Calculated properties

With LAK on r2SCAN geometries, we obtain for an O atom (neighbours Ga at 1.84 Å (which has 3 O), Zn at 2.00 Å (4 O), Zn at 2.04 Å (4 O), Zn at 2.22 Å (4 O); 2.8 Å from the defect) at an O vacancy (charge +1; the missing O was bonded to 1 Ga and 2 Zn; nearest metals Ga at 1.8 Å, Zn at 1.9 Å, Zn at 2.0 Å, Zn at 3.2 Å and Ga at 3.2 Å) in amorphous gallium zinc oxide with an atomic Ga:Zn ratio of 1:5 (remark: a learned potential made the glass; this form is never the stable one in HSE06) a local s spin magnetization inside the PAW sphere of 0.006 electrons and a p contribution to the atom's net spin in its projector augmented-wave (PAW) sphere of 0.064 electrons. With HSE06 on r2SCAN+rVV10 geometries, we obtain for wurtzite AlN with 16.7% Mg and 16.7% Ti on the cation sublattice ((0001) film, -1% biaxial strain, one Al32Mg8Ti8N48 SQS) (remark: this method missed its lab check) a calculated VBM–CBM gap (counting any defect levels) of 2.70 eV. Calculations on an O atom (bonded to 1 In and 2 Ga; 3.36 Å from the defect) at an O vacancy (charge 0; the missing O was bonded to 3 In and 1 Ga; nearest metals In at 1.3 Å, Ga at 2.0 Å, In at 2.4 Å, In at 2.5 Å and Zn at 3.1 Å) in amorphous In-Ga-Zn oxide (In:Ga:Zn = 1:2:1) with LAK on r2SCAN geometries (remark: such values missed their lab check; a learned potential made the glass) yield a NQCC C_Q for ¹⁷O of 4.76 MHz. With HSE06-D3(BJ)//r2SCAN+rVV10 with a CCSD(T) cluster correction, we obtain for the etch step (*O)3SiH + HF(g) + HF(g) → (*O)2SiHF + *OH + HF(g) (HF breaking the Si-O back bond, with a second HF as the proton's relay) on α-cristobalite SiO2(101) with 4.9 Si-H per nm² (1.63 nm² cell) (remark: r2SCAN+rVV10 missed its lab check on barriers) an energy barrier from the adsorbed reactants to the transition state of 1.09 eV, an E_TS (relative to separated reactants) of 0.51 eV, a reverse activation barrier with respect to the adsorbed final state of 0.68 eV and an overall reaction barrier, taken as the greatest climb from any state to a later one on the energy profile including desorption of 1.09 eV. With ωB97M-V//ωB97X-D3(BJ), we obtain for the gas-phase dissociative electron attachment e⁻ + InCl2(OCH2CF3) → InCl2 + OCH2CF3⁻ (remark: not checked against measurements) a thermochemical threshold at 0 K of 0.68 eV. Calculations on a surface Al atom (bonded to 6 Ni and 4 Al, and to Cl of the adsorbate; level with the adsorbate-free surface's top heavy atom) beside reacted SiHCl3 (split into Cl2HSi (on Ni) and Cl (on Al and Ni)) on NiAl(110) (clean surface) (at a coverage of 1.08/nm²) with r2SCAN on r2SCAN+rVV10 geometries (remark: other products may be lower) yield a Bader atomic charge q(Al) in the electronic ground state of 1.79 e and a Bader charge on Al in the core-hole state, including the charge of the hole of 0.34 e. With HSE06, we obtain for the point defect N_O in hafnon (HfSiO4) (charge 0, spin 1/2, about Cs symmetry, nucleus: Hf with 7 O at 2.11 to 2.31 Å and 1 N at 2.27 Å, 2.27 Å from the atom with the most spin) (remark: the isotropic part lacks core polarization) a ¹⁷⁷Hf HFC principal value A_ii (lowest in magnitude) of -16.3 MHz, a ¹⁷⁷Hf HFC principal value A_ii (second largest in magnitude) of -16.6 MHz and a ¹⁷⁷Hf A-tensor eigenvalue of largest magnitude of -18.2 MHz. With RPBE//rev-vdW-DF2, we obtain for CH3C(CH)OH/Rh(211) (remark: the same calculation in rev-vdW-DF2 missed its lab check) an E_form (ref. CH4(g), H2O(g), H2(g)) of 3.30 eV. With ωB97M-V//ωB97X-D3(BJ), we obtain for the dissociation of GaCl3(OH2) into GaCl2(OH2) and Cl in the gas phase (remark: not checked against measurements) a bond dissociation energy at 0 K of 4.31 eV. Calculations on an O atom (neighbours Zn at 1.98 Å (which has 4 O), Zn at 1.99 Å (4 O), In at 2.12 Å (5 O), In at 2.20 Å (4 O); 2.84 Å from the defect) at an O vacancy (charge +1; the missing O was bonded to 4 In; nearest metals In at 1.9 Å, In at 2.2 Å, In at 2.3 Å, In at 2.4 Å and Ga at 3.4 Å) in amorphous multicomponent oxide with In, Ga and Zn cations in a mole ratio of 3:1:2 with r²SCAN (remark: a learned potential made the glass; it may ionize in a larger cell) yield a local s spin magnetization inside the PAW sphere of 0.010 electrons and a p contribution to the atom's net spin in its projector augmented-wave (PAW) sphere of 0.084 electrons. With RPBE + transition-state theory with r2SCAN vibrations, we obtain for lutetium silicide (LuSi) in Cmcm, #63 (no deviation from stoichiometry) (remark: the same calculation in r2SCAN missed its lab check on diffusion in compounds; a lower path may exist) an E_a of the net-transport (non-tracer) diffusivity of Lu along a at 300 °C of 3.95 eV, a log₁₀(D_a / cm² s⁻¹) for net Lu transport at 100 °C (non-tracer) of -54.0, a log₁₀(D_a / cm² s⁻¹) for net Lu transport at 300 °C (non-tracer) of -35.3 and a log₁₀(D_a / cm² s⁻¹) for net Lu transport at 400 °C (non-tracer) of -30.2. With HSE06-D3(BJ)//r2SCAN+rVV10, we obtain for the reaction GeH4(g) → GeH3* + H* (dissociative adsorption; GeH3 goes to the Ga atom and H to the Si atom) at the two atoms of one dimer (bare Si and bare Ga) on clean Si(001)-(2×1) (2.36 nm² simulation cell) (remark: r2SCAN+rVV10 missed its lab check on barriers) an activation barrier from the adsorbed state of 0.66 eV, a TS energy vs. separated reactants of 0.15 eV, an activation energy of the reverse reaction of 1.83 eV and an overall activation energy, largest rise from any state to a later one of 0.66 eV.